Computed values

1. Hf6C5As2 [P-3m1]: r2SCAN+rVV10 density 11.64 g/cc, energy relative to competing phases 102 meV atom⁻¹, atomization energy per atom 7.49 eV/atom, DOS at the Fermi level 0.25 per eV per atom
2. GeS2Tl2 [P-3m1]: vdW-DF3-opt2 density 7.03 g/cc, DOS at the Fermi level 0.025 per eV per atom
3. SrBi3 intermetallic [Pm-3m]: r2SCAN+rVV10 density 9.38 g/cc, energy relative to competing phases 35 meV atom⁻¹, atomization energy per atom 2.91 eV/atom, DOS at the Fermi level 0.42 per eV per atom
4. AsCu3Mg2O6 [C2/m]: DFT (r2SCAN) density 5.18 g/cc, energy relative to competing phases 6 meV atom⁻¹, atomization energy per atom 4.55 eV/atom